Task: estimate the r²SCAN molecular dynamics result for one impact of a neutral 8 eV He atom on W(100) without adsorbates (incident along the normal, on a line that passes 0.93 Å from W at the top and 1.44 Å from W 1.5 Å below the top, slab at 0 K) (remark: not checked against measurements; one trajectory, not a mean).
Answer: kinetic energy of the scattered He 7.62 eV, energy ratio E1/E0 of the scattered He projectile 95.2 %, off-normal exit angle of the reflected He projectile 49 ° and change in flight direction of the He projectile on reflection 131 °